* an N vacancy with added H near the interface of Si3N4 on the polar faces of Al0.25Ga0.75N, 1.4 Å into the Al0.25Ga0.75N from interface 1, the metal face, (0001), of Al0.25Ga0.75N against Si3N4: TASK (remark: one site in one model; the passivant doesn't stay bonded at the defect; its depth differs with its charge; the same calculation in HSE06 missed its lab check) thermodynamic charge transition level ε(+2/+1) referenced to the Al0.25Ga0.75N valence band maximum 2.32 eV, thermodynamic charge transition level ε(+1/0) referenced to the Al0.25Ga0.75N valence band maximum 2.16 eV
* an N vacancy near the interface of Al2O3 on Al0.25Ga0.75N(0001), 6.1 Å into the Al0.25Ga0.75N from interface 2, the N face, (000-1), of Al0.25Ga0.75N against Al2O3, at a site bonded to 4 Ga: r²SCAN (remark: one site in one model; not converged with the cell's size; the same calculation in HSE06 missed its lab check) thermodynamic charge transition level ε(+3/+1) referenced to the Al0.25Ga0.75N valence band maximum 0.41 eV
* interstitial O near SiO2 on polar Al0.25Ga0.75N faces, 0.5 Å into the amorphous SiO2 from interface 2, the N face, (000-1), of Al0.25Ga0.75N against SiO2, bonded to 1 Ga + 1 Si at charge +2, bonded to 1 Ga + 1 Si at charge -2: TASK (remark: one site in one model; includes a wider rearrangement of the stack; the defect moves or rebonds away from this site; an unsure charge correction; its depth differs with its charge; the same calculation in HSE06 missed its lab check) thermodynamic charge transition level ε(0/-2) referenced to the Al0.25Ga0.75N valence band maximum 1.40 eV